## Si, Zn_{Si}–Se_{Si} pair, charge +1, spin 1/2, about Cs symmetry, nucleus: Si with 4 Si at 2.35 to 2.36 Å, 3.8 Å from the atom with the most spin, mean of 2 alike, the higher in isotropic coupling's size of 2 such
r2SCAN on HSE06 geometries results
remark: probably depends on the cell's size
N↑ − N↓ in the atom's Voronoi cell: 0.018 electrons

## HfZrO4 [Pc], C on O's site next to Ga on Hf's site, polar orthorhombic phase, Hf and Zr in alternate (001) planes, charge +1, at a 4-fold site of O, C1 symmetry, local vibrational mode: the highest of 2
r2SCAN results
remark: its lab check passed, but had no case like this
harmonic vibrational frequency: 939 cm^-1
ω_harm (¹²C → ¹³C at the defect's C): 914 cm^-1
harmonic vibrational frequency with ¹⁸O substituted for ¹⁶O at an O site 1.45 Å from the defect C atom: 929 cm^-1

## the aqueous cleavage of the Ti-O bond of Ti(OH)3-OTi(OH)3 (a cluster model of TiO2) by OH⁻, no further explicit waters, etchant at 1 mol/L, hydrolysis
ωB97M-V/C-PCM//B3LYP-D4 results
remark: this method missed its lab check; the change with temperature is unreliable; the metal has fewer neighbors than in many solids, so may react far more easily than its film; the metal may hold too few waters; with so few waters the barrier may be far off; ωB97M-V's barriers on metals are below measured ones; forms with a further bridge, which can be much lower, were left out
log10 of the Eyring rate constant per bond (s⁻¹) at 80 °C and 1 M etchant: 8.3

## Si-Ge bond oxidation in an aqueous medium with HO2⁻ as the oxidant (SiGe represented by a SiH2(GeH3)-GeH3 cluster), stepwise oxidation, etchant concentration 1 mol/L, no extra explicit H2O
ωB97M-V/SMD//B3LYP-D4 results
remark: this method missed its lab check; no saddle was found, so a constrained structure stands in for it; with so few waters the separated reactants lie too high, so the etchant seems too reactive
relative electronic energy of TS1 (Si–O bond forming, separated reactants = 0): -11.3 kJ mol⁻¹